DFT results

formula; symmetry; system; method; result
CoAgTe4; P2/m; at 0.5 GPa; r²SCAN; "maximum distance from Co to its first-shell neighbors 2.596 Å; relative volume change -1.499 %"
LaYRu2Co2B4; C222; +1.5% uniaxial strain along [100]; r²SCAN; "maximum distance from Co to its first-shell neighbors 2.056 Å; average transverse strain -0.323 %"
CoPdNi4; Cmmm; +1.5% biaxial strain in the (001) plane; r²SCAN; "maximum distance from Co to its first-shell neighbors 2.597 Å; strain perpendicular to the (001) plane -0.892 %"
WMoIrCo; Pmmm; +1.2% biaxial strain in the (001) plane; r²SCAN; "maximum distance from Co to its first-shell neighbors 2.720 Å; strain perpendicular to the (001) plane -0.930 %"